Computed values

Q: What does r2SCAN on HSE06 geometries give for the Sc_Ga-N_i associate in gallium mononitride (GaN) (charge 0, spin 1/2, about C1 symmetry, nucleus: Ga with 4 N at 1.93 to 1.96 Å, 4.48 Å from the atom with the most spin) (remark: the isotropic part lacks core polarization; in a test radical the isotropic part was over 25% off the all-electron value)?
A: The isotropic hf interaction constant a of ⁶⁹Ga is 11.8 MHz and the axial hyperfine coupling constant b of ⁶⁹Ga (with A∥ = a + 2b) is 1.79 MHz.